Simulation summary

[PET-OMat-S (machine-learned potential)] Zr3CN2 (P-6m2): Voigt–Reuss–Hill shear modulus = 136.8 GPa, Young's modulus (Voigt–Reuss–Hill average) = 340.6 GPa, elastic stiffness c11 = 420.2 GPa, elastic stiffness c12 = 130.7 GPa, elastic stiffness c13 = 109.1 GPa, elastic stiffness c33 = 465.1 GPa
[HISS] ordered Ta2.5Nb0.5In (I4/mmm): N(E) within ~0.4 eV of EF = 0.410 states/eV per atom, excess enthalpy over a mechanical mixture of P4/mmm Ta3In and P4/mmm Nb3In = -2.353 meV atom⁻¹
[r2SCAN+rVV10] RbKMgH4 (I4mm), (100) surface, film thickness 10.1 Å: CBM depth below vacuum = 0.6 eV
[r²SCAN] In4Ga2P5As (Pm): lattice parameter a = 5.795 Å, unit cell dimension b = 4.081 Å, c lattice constant = 12.30 Å
[r²SCAN] BaRhPdBi2 (P-1), Si substitutional on Bi (5-fold site), 1 out of 12: N(E) within ~0.4 eV of EF = 0.570 states/eV per atom
[PET-OMat-S (machine-learned potential)] Zr6FeGaSn (P-6): ΔEf = -0.4 eV/atom
[GGA-PBEsol] LuMn2Ge2 (I4/mmm), (100) surface, film thickness 3.8 Å: surface formation energy = 1.9 J/m^2
[r2SCAN-L] ordered Mg0.625Zn0.375 (P63/mcm), neutral H interstitial, 32-atom cell, chemical potentials of the pure elements (remark: doubtful: it includes the strain energy of another functional's geometry): formation energy = 0.3 eV
[GGA-PBEsol] Ir2CoZn (P4mm), (110) surface, 5.7 Å film: N(E) within ~0.2 eV of EF = 1.293 states/eV per atom, degree of spin polarisation around EF = -19.05 %, highest spin moment of any atom = 1.470 Bohr magnetons
[mBEEF] LaIrAl6 (P4/mmm), Ba substituting for La, 1 in 4 (remark: doubtful: it includes the strain energy of another functional's geometry): substitution energy = 1.2 eV
[HSE] LaGaBi2 (P6/mmm), Te substitutional on Bi (next to 4 Bi and 4 La), 1 out of 24: substitution energy = -0.6 eV
[r²SCAN] Ga2BiSbO8 (Cmmm), neutral Ga-site vacancy, cell size N_atoms = 48: total spin moment ms of the cell = 3 Bohr magnetons, highest spin moment of any atom = 0.762 Bohr magnetons